Calculated properties

At the LAK level, a 2D sheet of rhombohedral MoS2 (layer number N = 1) (remark: doubtful) shows a hole mass (harmonic mean over directions) of 2.997 m_e.